1. ordered AlAs0.5Sb0.5 (space group #160), +1.6% biaxial strain in the (10-10) plane: revPBE+D3(BJ) strain energy per atom 5.203 meV/atom, average of the two in-plane principal stresses (tension taken as positive) 2.029 GPa
2. AlGaInP3 (space group #156), +2% biaxial strain in the (0001) plane: r2SCAN strain energy per atom 9.343 meV/atom, average of the two in-plane principal stresses (tension taken as positive) 3.280 GPa
3. Pb2ZrTiO6 (space group P4mm), +1.6% biaxial strain in the (001) plane: SevenNet-l3i5 (machine-learned potential) strain energy per atom 2.144 meV/atom, average of the two in-plane principal stresses (tension taken as positive) 1.668 GPa
4. cubic O3SrTi (space group #221), +3% biaxial strain in the (001) plane, other dimensions held: PBEsol strain energy per atom 26.26 meV/atom, average of the two in-plane principal stresses (tension taken as positive) 11.32 GPa
5. MoSi6W2 (space group #21), -1.5% uniaxial strain along [001], other dimensions held: PBEsol strain energy per atom 4.402 meV/atom, uniaxial stress (tension positive) -7.092 GPa
6. HfS2Se2Ti, 2D sheet, +6% biaxial strain in its plane: PBE strain energy per atom 62.63 meV/atom, average in-plane stress (tensile positive) 4.064 N/m
7. AsGa, +3% uniaxial strain along [110], other dimensions held: RPBE strain energy per atom 8.944 meV/atom, uniaxial stress (tension positive) 3.014 GPa
8. FeNiB2 (space group P21/m), -0.8% uniaxial strain along [001]: PBEsol strain energy per atom 0.111 meV/atom, uniaxial stress (tension positive) -1.543 GPa